Computed values

formula & space group & theory & highest electromechanical coupling k² in the thickness-shear mode [%] & thin-film piezo coefficient e31f (max.) [C/m²] & energy harvesting figure of merit in the optimum orientation [GPa] \\
\hline
La3AuSnS7 & P63 & r2SCAN & 8.0 & 0.91 & 4.7 \\
YScV2O8 & I-4m2 & r2SCAN & 0.4 & 0.44 & 0.9 \\
tetragonal InTaO$_4$ (indium tantalate) & I4$_1$md & r2SCAN & 0.1 & 0.29 & 0.25 \\
monoclinic BaCoTeO$_6$ & C2 & r2SCAN+U and HSE06 & 1.6 & 0.47 & 2.1 \\
orthorhombic LiEuPSe$_4$ & Ama2 & PBEsol+U & 12.3 & 0.76 & 6.4 \\
AgCd2InS4 & Cm & r2SCAN+rVV10 and r2SCAN & 7.5 & 0.55 & 3.2 \\
Cu2In2TeS3 & C2 & r2SCAN & 0.8 & 0.21 & 0.3 \\
trigonal SrAlSiH & P3m1 & r2SCAN & 2.4 & 0.41 & 1.1 \\